Simulation summary

## bare TiN(100), reaction HfCl4 → HfCl4* (between the inhibitors) at a full inhibitor layer of butanal (bound by butanal → C4H7O* + ½ H2; 5.6 per nm²), less one molecule per cell,, 1.78 nm² cell, gas at 10 Pa
transition-state theory on optB88-vdW//r2SCAN+rVV10 results
remark: not checked against measurements; from a constrained structure, not a true saddle; the top may be a constrained point on the way into the layer; with estimated vibrations
log₁₀ of the net reaction rate per surface site (s⁻¹) at 150 °C, side reactions ignored: 2.6
log₁₀ of the net reaction rate per surface site (s⁻¹) at 250 °C, side reactions ignored: 1.9
log₁₀ of the net reaction rate per surface site (s⁻¹) at 350 °C, side reactions ignored: 0.9